According to DFT (LDA), a (100) slab of Mg2SnSiN4 (I-4) (7.1 Å thick) (remark: doubtful: it includes the strain energy of another functional's geometry) has a γ_surf of 3.1 J/m². According to DFT (r2SCAN), a (100) slab of MoAs2 (C2/m) (4.0 Å thick) has a vacuum work function of 4.5 eV.